Crystal; Symmetry; Theory; Result
K2BaUTe4; P2/m; r²SCAN+rVV10; average electron effective mass 6.30 m₀
Cs3Cr2Br9; P63/mmc; r²SCAN+U+rVV10; "B/G ratio 1.72; longitudinal wave speed cL 2.47 km s⁻¹; transverse sound velocity 1.41 km s⁻¹; average acoustic velocity 1.57 km s⁻¹; TD 147 K; theoretical minimum κL 0.29 W/mK"
Sc4SiPSe2; P2/m; r2SCAN; V/N 20.1 Å³ per atom
LaPtCu2Ga2; Cmmm; r2SCAN; "absorption cross section per unit volume of a small sphere in water from 400 to 700 nm 22 μm²/μm³; absorption cross section per unit volume of a small sphere in water from 700 to 1350 nm 6.2 μm²/μm³"